We ran DFT (r2SCAN) on a Zn atom (with a share of the trapped electrons; neighbours O at 2.03, 2.08 and 2.10 Å; nearest metal Zn at 2.44 Å; 1.54 Å from the defect) at an O vacancy (charge 0; the missing O was bonded to 4 Zn; nearest metals Zn at 1.5 Å, Zn at 1.7 Å, Zn at 2.4 Å, Zn at 2.9 Å and Zn at 3.0 Å) in amorphous Ga-Zn oxide (Ga:Zn = 1:5) (remark: a learned potential made the glass; includes a lasting rearrangement of the glass) and found that its gain ΔN_s in sphere-integrated s-state occupation, referenced to the same atom in the defect-free system is 0.09.
We ran DFT (r2SCAN) on a Ga atom (with a share of the trapped electrons; neighbours O at 1.86, 1.89 and 1.94 Å; nearest metal In at 2.69 Å; 1.48 Å from the defect) at an O vacancy with one H 3.2 Å away (charge -1; as H on metal; the missing O was bonded to 1 In, 1 Ga and 2 Zn; the metals nearest to the vacant site are Ga at 1.5 Å, In at 1.9 Å, Zn at 2.2 Å, In at 3.0 Å and In at 3.6 Å) in amorphous In-Ga-Zn oxide (In:Ga:Zn = 2:1:2) (remark: a learned potential made the glass; metals trap two of the electrons, and in HSE06 such forms are almost never as stable as charge +1) and found that its gain ΔN_s in sphere-integrated s-state occupation, referenced to the same atom in the defect-free system is 0.08.